First-principles data

At the r2SCAN+rVV10 level, Cs$_2$C$_7$N$_{10}$ in P1, no. 1 shows an E$_{form}$ of -0.11 eV per atom.